formula; symmetry; case; functional; remark; energy relative to the P4/mmm ordering with 100% unlike pairs [meV/atom]
Sr4CuAuAs2; I4mm; -; WC; doubtful: it includes the strain energy of another functional's geometry; 62.13
MgMnRu4Ga2; Immm; -; OFR2; doubtful: it includes the strain energy of another functional's geometry; -1.372
Ti2Co4GaAl; P4/mmm; P4/mmm configuration, 67% heteroatomic pairs; PET-OMat-S (machine-learned potential); -; 84.21
HfTiIr4Zn2; I-4m2; -; OFR2; doubtful: it includes the strain energy of another functional's geometry; 81.72
Rh4CuZnGa2; P4/mmm; P4/mmm configuration, 33% heteroatomic pairs; SOGGA; doubtful: it includes the strain energy of another functional's geometry; 24.81
MgRh4ZnGa2; P4/mmm; P4/mmm configuration, 67% heteroatomic pairs; PET-OMat-S (machine-learned potential); -; 14.57